Computed values

amorphous InGaZnO4, O atom (bonded to 2 In, 1 Ga and 1 Zn; 2.99 Å from the defect) at an O vacancy holding two H (charge +2; as one H on metal and a hydroxyl; the missing O was bonded to 1 In, 1 Ga and 1 Zn; nearest metals Ga at 1.8 Å, In at 2.4 Å, Zn at 2.5 Å, Zn at 3.0 Å and Ga at 3.6 Å) | DFT (r2SCAN) (remark: such values missed their lab check; a learned potential made the glass) | ¹⁷O quadrupole coupling C_Q (eQV_zz/h) -2.06 MHz | EFG tensor asymmetry 0.15